Simulation summary

With DFT-r2SCAN, we obtain for Au6AgZr (C2/m) a reflectance (450 nm) of 54 %, a reflectance (550 nm) of 52 %, a reflectance (633 nm) of 53 % and a reflectance (650 nm) of 53 %.

Calculations on Zr3AsP2 (P63/mmc) with DFT-r2SCAN yield a reflectance (450 nm) of 36 %, a reflectance (550 nm) of 47 %, a reflectance (633 nm) of 56 % and a reflectance (650 nm) of 58 %.

Calculations on Ir3CoFe (R3m) with DFT-r2SCAN yield a reflectance (450 nm) of 66 %, a reflectance (550 nm) of 71 %, a reflectance (633 nm) of 75 % and a reflectance (650 nm) of 75 %.

With DFT-r2SCAN, we obtain for ZnPt4Y2Si3 (P-4m2) a reflectance (450 nm) of 38 %, a reflectance (550 nm) of 45 %, a reflectance (633 nm) of 54 % and a reflectance (650 nm) of 56 %.

With DFT-r2SCAN, we obtain for GaRuTa6 (Pm-3) a reflectance (450 nm) of 59 %, a reflectance (550 nm) of 69 %, a reflectance (633 nm) of 69 % and a reflectance (650 nm) of 69 %.

With DFT-r2SCAN, we obtain for AgPd9Y2 (P4/mmm) a reflectance (450 nm) of 54 %, a reflectance (550 nm) of 48 %, a reflectance (633 nm) of 45 % and a reflectance (650 nm) of 46 %.

Calculations on LaCu4Al6 (P-6m2) with DFT-r2SCAN yield a reflectance (450 nm) of 61 %, a reflectance (550 nm) of 66 %, a reflectance (633 nm) of 67 % and a reflectance (650 nm) of 67 %.

Calculations on Zn3Ni4Zr (Pmma) with DFT-r2SCAN yield a reflectance (450 nm) of 51 %, a reflectance (550 nm) of 54 %, a reflectance (633 nm) of 54 % and a reflectance (650 nm) of 55 %.